Simulation summary

Calculations on gaseous CH3C(O)CHO (partial pressure 10 Pa in 100 Pa of N$_2$) with unimolecular rate theory on PBE0-D3(BJ) (remark: the same calculation in ωB97M-V missed its lab check on main-group rates; faster routes may be missing) yield a log10 of an upper bound on the total one-step unimolecular decomposition rate in s⁻¹ (100 °C) of -22.5, a log10 of an upper bound on the total one-step unimolecular decomposition rate in s⁻¹ (200 °C) of -14.1, a log10 of an upper bound on the total one-step unimolecular decomposition rate in s⁻¹ (300 °C) of -8.8, a log10 of an upper bound on the total one-step unimolecular decomposition rate in s⁻¹ (400 °C) of -5.2 and a temperature at which an upper bound on the total one-step unimolecular decomposition rate reaches 0.01 s⁻¹ of 530 °C.